DFT results

α-cristobalite SiO2(101) with 4.9 single silanols per nm², band of the O-H stretch of OH bonded to Si (2 modes per cell) at the reacting site after the step O-Hf(C5H5)2Cl* + H2O → O-Hf(C5H5)2(OH)* + HCl (earlier: HfCp2Cl2 binds at O-H and loses Cl as HCl), 1.6 nm² cell by rev-vdW-DF2 (remark: the product may have lower forms) => mean bond distance of the stretching bonds 0.972 Å
clean Si(111)-2×2 with adatoms, band of the antisymmetric As-H stretch of AsH2 bonded to Si (one mode per cell) at the reacting site after the step AsH3(g) → AsH2* + H* (at an adatom and the nearest rest atom (bare Si and bare Si)), 1.5 nm² cell by DFT (PBEsol) (remark: the product may have lower forms) => mean bond distance of the stretching bonds 1.532 Å
OH-terminated amorphous InGaZnO$_4$ (6.9 OH nm⁻²), band of the O-H stretch of hydrogen-bonded OH bonded to Mo (one mode per cell) at the reacting site after the step O-MoO2Cl* + H2O → O-MoO2(OH)* + HCl (earlier: MoO2Cl2 binds at O-H and loses Cl as HCl), 1.2 nm² cell by rev-vdW-DF2 (remark: one small patch, and a learned potential made the glass; the product may have lower forms) => mean bond distance of the stretching bonds 1.081 Å